Tl<sub>2</sub>AuSbSe<sub>3</sub> (P2<sub>1</sub>3, No. 198) by r2SCAN+rVV10 => ΔH<sub>f</sub> -0.2 eV atom⁻¹